Calculated properties

formula; space group; case; theory; distance between the film's outermost nuclei other than H [Å]; shortest distance between two atoms other than H [Å]
ordered Sn0.25Si0.25Ge0.5; Imm2, no. 44; (010)-oriented surface, 13.6 Å film, hydrogen-capped; r2SCAN; 11.03; 2.374
ordered Si0.5Sn0.5; I213, no. 199; (001)-oriented surface, 3.6 Å film, hydrogen-capped; r2SCAN; 1.681; 2.337
Sn; P63/mmc, no. 194; (0001)-oriented surface, 7.6 Å film, hydrogen-capped; r2SCAN; 4.614; 2.818
ordered Sn0.5Ge0.5; P63/mmc, no. 194; (10-10)-oriented surface, 11.2 Å film, hydrogen-capped; r2SCAN; 9.875; 2.444
SnGe2; C2/m, no. 12; (001)-oriented surface, 8.2 Å film, hydrogen-capped; r2SCAN; 6.950; 2.438
ordered Si0.5Ge0.5; P4122, no. 91; (001)-oriented surface, 4.2 Å film, hydrogen-capped; PBEsol; 2.736; 2.334
GeSi3; Pmmn; (100) surface, 5.8 Å film, hydrogen-capped; HSE06; 3.876; 2.341
Sn3Ge2Si; I-4m2, no. 119; (100)-oriented surface, 4.3 Å film, hydrogen-capped; r2SCAN; 2.144; 2.578
GeSi5; P21/m; (010) surface, 3.9 Å film, hydrogen-capped; HSE06; 1.928; 2.339
Si3Ge2Sn; Cm; (010) surface, 8.0 Å film, hydrogen-capped; HSE06; 6.250; 2.342
ordered Ge0.8Si0.2; I41/amd, no. 141; (001)-oriented surface, 14.0 Å film, hydrogen-capped; HSE06; 12.53; 2.414